DFT results

V2Pd (space group Fd-3m, no. 227), neutral vacant vanadium site (Va_V), 24-atom cell; r²SCAN+D3(BJ)+SOC (remark: doubtful: the average over energy may be far from the value at the Fermi level itself, and can even change the other way); density of states within about 0.4 eV of the Fermi level 0.930 states/eV per atom
TiNb4C4 (space group I4/m, no. 87), Si atom occupying a C lattice site (Si_C), 1 in 16; r²SCAN+D3(BJ)-ATM; density of states within about 0.4 eV of the Fermi level 0.411 states/eV per atom
(11-20)-oriented Zr3Ta2AlC2 surface (space group P3m1, no. 156), 6.3 Å film; HISS (remark: doubtful: it includes the strain energy of another functional's geometry); surface energy 2.5 J/m2
Cs2CaCd2O4 (space group C2/m, no. 12), S atom occupying an O lattice site (S_O) (6-fold site), 1 in 12; HSE06 hybrid DFT; substitution energy 0.9 eV
Y6ScInN8 (space group P2/m, no. 10), neutral vacant Y site (Va_Y) (site 3 of 4), 32-atom cell, from the pure elements; MACE-MPA-0 (machine-learned potential); formation energy 6.8 eV
BaIr2Sn2, thin film exposing the (010) face, about 12 Å thick (on the ordered crystal's own axes), with Si for the outermost Sn; SOGGA; density of states within about 0.2 eV of the Fermi level 0.453 states/eV per atom
TiMnCu4Ga2 (space group P4/mmm, no. 123); PBEsol+DMFT; largest lasting moment of a d shell in the paramagnet 3.503 μB; largest instantaneous moment of a d shell 3.642 μB
MoCo3Si5 (space group P3m1); r²SCAN+rVV10; formation energy -0.4 eV/atom
(001)-oriented SrSnF6 surface (space group Fm-3m, no. 225), 17.5 Å film; r²SCAN+D3(BJ); computed smallest direct gap 6.084 eV
Mg2Zn4InGa3O12 (space group Pm); MACE-MPA-0+D3(BJ) (machine-learned potential); bulk modulus 145 GPa
Zr2PdAl, (110) film, about 11 Å thick, with In for the outermost Al; DFT (PBEsol); density of states within about 0.2 eV of the Fermi level 0.758 states/eV per atom
SbSeCl (space group R-3m), Sn substituting for Sb, 1 in 8; r²SCAN+D3(BJ); substitution energy -0.3 eV
Ba2MgAgAl4 (space group C2/m, no. 12); r2SCAN meta-GGA; computed band gap 0.0 eV
(100)-oriented Ti3Zn2Ga surface (space group Cmmm, no. 65), 4.0 Å film; r2SCAN meta-GGA; surface energy 1.8 J/m2
Zr3AlC2 MAX phase (space group P63/mmc, no. 194), Si atom occupying a C lattice site (Si_C), 1 in 16; r2SCAN meta-GGA; density of states within about 0.4 eV of the Fermi level 0.278 states/eV per atom
Ba4SrAu2O8 (space group I4/mmm, no. 139), La atom occupying a Ba lattice site (La_Ba), 1 in 12; DFT (PBEsol) (remark: doubtful); net spin moment of the cell 0.484 μB; largest spin moment on one atom 0.086 μB
(001)-oriented alpha-Cu3V2O8 surface, 6.1 Å film; DFT (PBEsol) (remark: doubtful); work function 6.7 eV
GaAl2N2P (space group P3m1, no. 156); HSE06 hybrid DFT (remark: doubtful: it includes the strain energy of another functional's geometry); formation energy -0.6 eV/atom
TaH2 (space group Fm-3m), (111) surface, 10.4 Å film; HSE06 hybrid DFT; computed band gap 0.0 eV
2H-SiGe; GFN1-xTB (tight binding); bulk modulus 76 GPa
IrRh8 (space group I4/mmm, no. 139), neutral O at an interstitial site (O_i), 27-atom cell; vdW-DF-cx; density of states within about 0.4 eV of the Fermi level 1.276 states/eV per atom
Sc8As3SeS4 (space group R-3m, no. 166), P atom occupying an As lattice site (P_As), 1 in 6; r2SCAN meta-GGA; substitution energy -0.4 eV
In2AlSb3 (space group P1, no. 1); HSE12s; density of states within about 0.4 eV of the Fermi level 0.340 states/eV per atom
(001)-oriented SrBiAs surface (space group Cmcm, no. 63), 4.3 Å film; MACE-MPA-0 (machine-learned potential); surface energy 0.3 J/m2
(010)-oriented IrP2 surface (space group P21/c, no. 14), 11.6 Å film; r²SCAN+D3(BJ)-ATM; electron affinity 5.1 eV
(11-20)-oriented Ba2CdZnO2S2 surface (space group P3m1, no. 156), 6.1 Å film; HISS; computed smallest direct gap 3.777 eV
Rb2ZnP2Se6 (space group P-1, no. 2), neutral vacant Rb site (Va_Rb) (7-fold site), 44-atom cell; DFT (PBEsol); largest shift of a host atom 0.430 Å
Au6CuInSn8 (space group P-3m1, no. 164), Al atom occupying a Sn lattice site (Al_Sn) (site 2 of 4), 1 in 24; r2SCAN meta-GGA; lattice constant a 4.250 Å; lattice constant c 23.88 Å; mean distance from the doped site to its 6 nearest neighbours 2.722 Å; change in volume per atom -0.838 %
PtAg2Hg2Cu3 (space group Pmmm, no. 47); HSE06 hybrid DFT; density of states within about 0.4 eV of the Fermi level 0.245 states/eV per atom
Ca2PbBr6 (space group C2/m), sheet, 1 layer; rVV10; electron affinity 3.6 eV
CsRb3Mg4P4 (space group I4mm, no. 107); PET-OMat-S (machine-learned potential); formation energy -0.6 eV/atom
ScRh2Si2 (space group I4/mmm, no. 139); r2SCAN meta-GGA; volume 15 Å³/atom